{"formula": "otherwise hydrogen-terminated Si(110) surface", "case": "band of the bend of SiH bonded to three Si (4 modes per cell) at the reacting site after the step Cl* + H* → HCl(g) (at two bonded surface atoms (Ge-Cl and Ge-H)), 1.3 nm² cell", "xc": "r2SCAN+rVV10", "remark": "the product may have lower forms", "harmonic wavenumber of the band's lowest mode [cm-1]": 618, "harmonic wavenumber of the band's highest mode [cm-1]": 635}
{"formula": "OH-terminated α-cristobalite SiO2(101) with 4.9 single Si-OH groups per nm²", "case": "band of the bend of CH bonded to two C and Hf (mixed with the bend of OH bonded to Si; the 5th highest in wavenumber of 6 such; 3 modes per cell) at the reacting site after the step O-Hf(C5H5)(NMe2)2* → O-HfH(C5H5)(NMe2)* + MeN=CH2 (earlier: HfCp(NMe2)3 binds at O-H and loses NMe2 as HNMe2), 1.6 nm² cell", "xc": "r2SCAN+rVV10", "remark": "such values missed their lab check in r2SCAN+rVV10; the product may have lower forms", "harmonic wavenumber of the band's lowest mode [cm-1]": 907, "harmonic wavenumber of the band's highest mode [cm-1]": 933}